splitting of a free FeF<sub>2</sub>(CO) molecule into neutral FeF(CO) and F fragments | r2SCAN-D4//ωB97X-D3(BJ) (remark: not checked against measurements) | bond dissociation energy at 0 K 4.51 eV
gas-phase dissociation SnMe3(NMe2) → SnMe3 + NMe2 | ωB97M-V//ωB97X-D3(BJ) (remark: not checked against measurements) | bond dissociation energy at 0 K 2.71 eV